First-principles data

rev-vdW-DF2 on r2SCAN+rVV10 geometries gives the reaction Si-CH3 + H2S → Si-SH + CH4 of one molecule with one Si-CH3 bond in OSG network (SiCOH) of composition Si30C10O55H30 with a third as many CH3 groups as silicon atoms (at one 1.84 Å bond picked as typical, with the attacked Si bonded to 3 O and 1 C, and the leaving C to 3 H and 1 Si at angles of 107°, 113° and 114° to the bond) (remark: the same calculation in r2SCAN+rVV10 missed its lab check on reaction energies; the glass is a bond-switching model) a reaction energy ΔE (from the isolated molecule and bare glass, byproduct released as gas, negative if favorable) of -0.57 eV.
rev-vdW-DF2 gives the band of the bend of OH bonded to Si (mixed with the Si-O stretch of OH bonded to Si; motion of the slab's own bonds; the higher in wavenumber of 2 such; one mode per cell) at the reacting site before the step O-HfCl3* + Me2NNH2 → O-HfCl2(NHNMe2)* + HCl (earlier: HfCl4 binds at O-H and loses Cl as HCl) on α-cristobalite SiO2(101) with 4.9 single silanols per nm² (1.6 nm² cell) (remark: such values missed their lab check in r2SCAN+rVV10) a harmonic frequency of 958 cm-1.
r2SCAN+rVV10 gives H/1H-MoS2 (one H atom, free-standing monolayer, one top-side V_S) (where it lands from above) a z coordinate above the sheet's mid-plane of 0.93 Å, a H Bader charge of -0.40 e, a magnetic moment in the PAW sphere of H of 0.01 μ_B, a d_min(guest H–sheet Mo) of 2.00 Å, a largest shift in position of a sheet atom of 0.08 Å and a magnetic moment from the integrated net spin density of 1 μ_B.
r2SCAN gives C on O's site with added H near the interface of amorphous SiO2 on amorphous InGaZnO4 (model 2) (3.4 Å into the amorphous InGaZnO4 from interface 2) (remark: one site in one model; not checked against measurements) an Eb(H) at constant q = -1 (vs. free H atom, Eb > 0 means bound) of 4.01 eV.
HSE06 gives Ar migration by the interstitial mechanism in cubic Sc2O3 in Ia-3 (path: the lowest for long-range travel, charge 0) (remark: not checked against measurements) a barrier height for migration of 2.82 eV, a ΔVm (> 0 if the migration barrier rises under compression) of 1.6 Å3, a dE_m/dε for in-plane biaxial strain, (001) plane (ε > 0 in tension, min. over orientations) of -106 meV/%, a strain derivative of the migration barrier for biaxial strain in the (001) plane (tensile positive), maximum over orientations of 84 meV/%, a smallest signed change in migration barrier per unit tensile strain over all orientations, uniaxial stress along [110] of -87 meV/% and an upper limit over orientations of the slope of hopping barrier versus tensile strain, uniaxial loading along [110] of 109 meV/%.
dielectric-dependent r2SCAN hybrid on r2SCAN geometries predicts that Cu substituting for Al at the Sb core of a 30° Shockley partial in AlSb in F-43m (Burgers vector 1/6⟨112⟩, line along ⟨110⟩, glide plane (111), core structure: glide set, with its core atoms paired along the line, one defect per 17.5 Å of line) (remark: the same calculation in r2SCAN missed its lab check in Si; includes the potential of a charged line, which depends on the cell) has a dislocation binding energy of the defect with charge -2, positive if attractive of 0.62 eV.
r2SCAN gives an O atom (bonded to 1 In and 2 Ga; 2.54 Å from the defect) at an O vacancy (charge 0; the missing O was bonded to 1 In, 1 Ga and 1 Zn; nearest metals Zn at 2.1 Å, In at 2.3 Å, Ga at 2.5 Å, Ga at 2.6 Å and Zn at 3.2 Å) in a-In–Ga–Zn–O with cation ratio In:Ga:Zn = 3:2:1 (remark: such values missed their lab check; a learned potential made the glass) a ¹⁷O quadrupolar coupling constant C_Q of 3.49 MHz and an EFG asymmetry parameter η of 0.53.
RPBE predicts that a single rhodium adatom at the B-type step edge, with its triangular microfacet, on iridium (111) has a ΔE(terrace → step foot) of -0.815 eV.
rev-vdW-DF2//r2SCAN+rVV10 gives pyrrole adsorbed on bare monoclinic HfO2(-111) (coverage 0.76 per nm², intact) an E_slab+ads − E_slab − E_ads,free of -1.11 eV.
BEEF-vdW on rescaled rev-vdW-DF2 geometries gives the Si/Ti-terminated C54-TiSi2(131) surface with one top-plane Ti atom replaced by Ge (axes a < b < c) (remark: the same calculation in rev-vdW-DF2 missed its lab check on pure metals) an E_f(Ge_Ti) with respect to solid Ge and Ti of 1.23 eV and a segregation energy relative to the equivalent site 4.6 Å below the surface (negative if this site is favored) of -2.83 eV.
HSE06-D3(BJ)//r2SCAN+rVV10 predicts that the etch step Cl(g) → Cl (on its neighbour Si), with the surface's C-Si (the named bond) parted (the first reaction of Cl• near the C-Si dimer bond of (*Si)2(*SiCl)CCl; C in place of the reacting Si atom) on dimer-reconstructed Si(100)-(2×1) surface with each dimer atom capped by one Cl (1.18 nm² cell) (remark: not checked against measurements; without the halogen atom's spin-orbit coupling) has an adsorption energy before reaction (negative if bound) of -0.21 eV.
r2SCAN ΔSCF gives yttrium-site germanium adjacent to yttrium-site germanium in C-type Y2O3 (charge +2, on the Y site with 6 O at 2.25 to 2.33 Å, atom: Ge with 4 O at 1.79 to 1.82 Å, part of the defect) (remark: such values missed their lab check) a ΔEB(Ge 2p) relative to Ge_Y (q = +1) of 0.08 eV, an initial-state term of ΔEB(Ge 2p) (reference: Ge on the Y site, defect charge +1) of 0.06 eV and a final-state relaxation contribution to the Ge 2p BE shift (reference: Ge on the Y sublattice at charge +1) of 0.02 eV.